Task: estimate the a mean-field microkinetic model on rev-vdW-DF2 (worse than guessing on published processes) result for thermal ALD of Ru on Ru(10-15) from Ru(C6H6)(chd), then O3, then H2 (doses: 10 Pa for 2 s then 100 Pa for 10 s then 100 Pa for 10 s, with 5 s purges, chd: 1,3-cyclohexadiene) (remark: this model missed its lab check; every site acts as a step edge in the model; the precursor already loosens a ligand as it lands; the model has no sink for the precursor's carbon, so any that stays limits growth; self-limited growth).
Answer: net Ru gain per ALD cycle at a substrate temperature of 300 °C 22 atoms/nm²